Computed values

According to PBE, TaWMo₂P₄ (P3m1) has a density of states within about 0.2 eV of the Fermi energy of 0.798 states/eV per atom.
At the PBE+D3(BJ) level, TaPtSe2Te2 (P2/m) shows a density of states within about 0.2 eV of the Fermi energy of 0.599 states/eV per atom.
According to PBE, CoAg₂ (P-3m1) (fixed CoCu₂ cell) has a density of states within about 0.2 eV of the Fermi energy of 0.731 states/eV per atom, a mean Fermi speed of 4.083 10⁵ m/s, a DOS spin polarization near EF of -56.06 % and a maximum local spin moment of 1.271 Bohr magnetons.
According to PBE+D3(BJ), HfPt₂Se₆ (P-3m1) (uniaxial strain ε = +0.5% along [1-100]) has a density of states within about 0.2 eV of the Fermi energy of 0.131 states/eV per atom, a strain energy of 0.202 meV per atom and a tension-positive uniaxial stress of 0.605 GPa.
According to r2SCAN, SrPbNb₂O₆ (P4/mmm) has a density of states within about 0.2 eV of the Fermi energy of 0.315 states/eV per atom.
At the r2SCAN level, Ti2VTa2C5 (R-3m) (+1.5% biaxial strain in the (0001) plane, other dimensions held) (remark: doubtful: the k-mesh, or the interpolation on it, may be too coarse) shows a density of states within about 0.2 eV of the Fermi energy of 0.347 states/eV per atom.
According to PBEsol, D019 Ti₃In (P6₃/mmc) (remark: doubtful) has a density of states within about 0.2 eV of the Fermi energy of 0.851 states/eV per atom.
According to LDA, Al₃CoN (R3m) has a density of states within about 0.2 eV of the Fermi energy of 0.738 states/eV per atom and a maximum local spin moment of 0.002 Bohr magnetons.